* U3O8 in No. 65: DFT (PBEsol) distance from U to its farthest first-shell neighbor 2.333 Å
* IrUSi in No. 62, +1% biaxial strain in the (001) plane: DFT (PBEsol) distance from U to its farthest first-shell neighbor 3.414 Å, strain perpendicular to the (001) plane -1.197 %
* RuUB4 in No. 65, +1% uniaxial strain along [001]: r2SCAN meta-GGA distance from U to its farthest first-shell neighbor 3.115 Å, average Poisson strain -0.235 %
* PtU in No. 63, +3.6% biaxial strain in the (001) plane: DFT (PBEsol) (remark: doubtful: a label or description may not fit the structure that was computed) distance from U to its farthest first-shell neighbor 3.091 Å
* orthorhombic Re2U: r2SCAN meta-GGA distance from U to its farthest first-shell neighbor 2.698 Å
* TlU2Se6 in No. 71, +2.4% biaxial strain in the (001) plane: DFT (PBEsol) distance from U to its farthest first-shell neighbor 2.953 Å, strain perpendicular to the (001) plane -2.264 %